- TlAsF6 (thallium hexafluoroarsenate) [R-3, No. 148]: G0W0 with spin-orbit coupling computed energy band gap 8.81 eV